the aqueous oxidation of the Si-Si bond of SiH3-SiH3 (a cluster model of silicon) by H2O2 with HF, 3 further explicit waters, etchant at 1 mol/L, its parts already together, one-step oxidation by PBE0-D3(BJ)/SMD//B3LYP-D4 (remark: this method missed its lab check) → Gibbs free energy barrier at 25 °C (largest rise from the reactants or any preceding minimum) 117.1 kJ mol⁻¹, decadic logarithm of the Eyring–Polanyi rate per bond in s⁻¹ at 25 °C with the pre-formed etchant complex at 1 mol dm⁻³ -7.7
the aqueous cleavage of the Si-N bond of SiF3-N(SiH3)2 (a cluster model of silicon nitride) by water (helped by NH4⁺), 3 further explicit waters, etchant at 1 mol/L, associative path by ωB97M-V/C-PCM//B3LYP-D4 (remark: this method missed its lab check; ωB97M-V's Si-N barriers are far below those from measured etch rates) → Gibbs free energy barrier at 25 °C (largest rise from the reactants or any preceding minimum) 54.2 kJ mol⁻¹, log10 of the pseudo-first-order Eyring rate constant per bond in s⁻¹ at 25 °C and 1 mol/L etchant 3.3